DFT results

When Ti₆C₃O₂ [C2/m] is calculated with DFT (PBEsol), the lowest zone-center optical phonon frequency (negative if imaginary) is 252.7 cm⁻¹.

We ran OFR2 on AuAgIn [I4mm] (remark: doubtful: it includes the strain energy of another functional's geometry) and found that its formation enthalpy is -0.06 eV/atom.

When A15 V3Ir [Pm-3n] is calculated with DFT (PBEsol), the average DOS within approximately ±0.4 eV of the Fermi level is 0.827 states/eV per atom.

We ran hybrid DFT (HSE06) on K substituting for Cs in CsAuNH3 [C2/c] (1 in 8) and found that its calculated maximum gap around the Fermi energy is 0.892 eV and its calculated HOMO-LUMO energy gap ΔE_HL is 0.892 eV.

When a neutral Rh-on-Pd antisite in Sc4Rh2PdZn [R-3m] (32-atom cell, from the pure elements) is calculated with SevenNet-0 (machine-learned potential), the formation energy E_f is -0.30 eV.

When SrMnF6 [R-3m] is calculated with SOGGA11, the highest spin moment of any atom is 2.669 μ_B.

We ran DFT (PBEsol) on the (101) surface plane of V₂Pt [I4/mmm] (12.9 Å thick film) and found that its average DOS within approximately ±0.2 eV of the Fermi level is 0.991 states/eV per atom.

When the (110) surface plane of Ba₂SrMg [P4mm] (12.0 Å thick film) is calculated with DFT (PBEsol), the WF is 2.55 eV.